{"formula": "surface step Rh(acac)(CO)2* → Rh(acac)(CO)* + CO* on Zn-precovered Rh(111) (15.9 Zn/nm²)", "case": "1.57 nm² cell, acac: acetylacetonate", "xc": "rev-vdW-DF2", "transition-state Rh–C bond length for the bond being broken [Å]": 2.73, "imaginary frequency of the transition state (magnitude, rigid slab) [1/cm]": 62, "total net Bader charge of the adsorbed species in the TS geometry [e]": -0.70, "ΔZPE‡ (forward) [eV]": -0.06}